Computed values

formula  space group  method  density [g/cm3]  energy above the convex hull of competing phases [meV per atom]  cohesive energy per atom [eV atom⁻¹]  DOS at the Fermi level [per eV per atom]
Rh₂MnAl  Fm-3m  r²SCAN  8.79  -24  5.27  0.47
SrNi6C2  Fd-3m  r²SCAN+rVV10  6.66  91  5.20  0.40